Simulation summary

Task: estimate the HSE06 ΔSCF on r2SCAN+rVV10 geometries result for an O atom (in O3Ru; bonded to Ru, and to 2 Si of the surface) of reacted RuO4 (split into O2Ru (on Ge and Si), O (on Si) and O (on Ge and Si)) on Si0.5Ge0.5(100) with Si–OH and Ge–H on every dimer, alternating sides along the dimer row (adsorption density 0.82 nm⁻²) (remark: its lab check passed, but had no case like this; one random arrangement of the alloy; other products may be lower).
Answer: O 1s BE (vs. E_vac of the adsorbate-free surface, one-point calibration to experiment) 536.32 eV

Task: estimate the harmonic transition-state theory on rev-vdW-DF2 result for the reaction Ti(CH3CH(CH3)O)2* → Ti(CH3CH(CH2)O)(CH3CH(CH3)O)* + H* on Si/Ti-terminated C54-TiSi2(131) (axes a < b < c) (remark: this method missed its lab check on barriers; the barrier may be too low, as DFT didn't follow the whole path).
Answer: log10 of the forward rate constant in s⁻¹ at 200 °C 4.8, log10 of the forward rate constant in s⁻¹ at 300 °C 6.1, log10 of the forward rate constant in s⁻¹ at 400 °C 7.0 and log10(k_rev/s⁻¹) at 300 °C, per site at unit coverages 8.6

Q: What does PBEsol give for the band of the W-O stretch of O bonded to Hf and two W (one mode per cell) at the reacting site after the step HfCl4 → HfCl3* + Cl* on W(110) with 0.5 ML O in threefold hollows, (2×1) (cell area 1.1 nm²) (remark: the product may have lower forms)?
A: The d_avg of the bonds involved in the stretching mode is 2.151 Å.

Q: What does CCSD(T) with measured sublimation enthalpies and rev-vdW-DF2's formation energy of the solid give for the reaction Cu(hfac)(vtms)(g) + [AlCl3]2(g) + 2 H2(g) → CuAl(s) + Al(hfac)Cl2(g) + vtms(g) + 4 HCl(g) (hfac: hexafluoroacetylacetonate, vtms: vinyltrimethylsilane, SiC5H12)?
A: The heat of reaction at 298 K (ΔH) is 3.33 eV.

Task: estimate the HSE06 result for gallium vacancy in the vicinity of the interface between a pseudomorphic Al0.25Ga0.75N layer and GaN(0001) (d = 6.1 Å into Al0.25Ga0.75N from interface 2, (000-1) N-face of GaN abutting Al0.25Ga0.75N, NN: 4 N) (remark: one site in one model; the defect moves or rebonds away from this site; this method missed its lab check).
Answer: a_iso (14N, atom with the most spin, q = +4) 30.6 MHz

Q: What does r2SCAN give for an In atom (bonded to 6 O; 3.92 Å from the defect) at an O vacancy holding one H (charge -1; as H on metal; the missing O was bonded to 2 In and 1 Ga; nearest metals In at 1.6 Å, Ga at 1.8 Å, In at 2.5 Å, Ga at 3.1 Å and Ga at 3.3 Å) in amorphous In-Ga-O with In:Ga = 1:2 (remark: such values missed their lab check, which had only other elements; a learned potential made the glass; metals trap two of the electrons, and in HSE06 such forms are almost never as stable as charge +1)?
A: The ¹¹⁵In quadrupolar coupling constant C_Q is -157 MHz and the electric field gradient asymmetry parameter is 0.75.

Task: estimate the PBEsol result for the band of the Si-O stretch of OH bonded to Si (mixed with the Si-O stretch of O bonded to Hf and Si; the higher in wavenumber of 2 such; one mode per cell) at the reacting site after the step O-H* + O-HfBr3* → (O)2HfBr2* + HBr (earlier: HfBr4 binds at O-H and loses Br as HBr) on amorphous SiO2 with 4.1 OH per nm² (1.5 nm² cell) (remark: not checked against measurements; one small patch, and a learned potential made the glass; the product may have lower forms; rough, from few k-points).
Answer: infrared band strength per cell, summed over the two in-plane axes 400 km/mol

Q: What does HSE06-D3(BJ)//r2SCAN+rVV10 give for the reaction OH* + tBuOH → OtBu* + H2O (surface group's replacement) on hydroxylated monoclinic HfO2(-111), with 2.3 terminal OH and 2.3 bridging OH per nm² (1.31 nm² cell) (remark: not checked against measurements)?
A: The energy change on reactant adsorption (adsorbed minus separated) is -1.45 eV, the E_rxn (non-interacting reactants to non-interacting products) is -0.19 eV, the reaction energy from separated reactants to separated products at the most favorable site found is -0.33 eV, the pre-desorption reaction energy E_rxn (vs. separated reactants) is -1.02 eV and the desorption energy of the gaseous byproduct is 0.84 eV.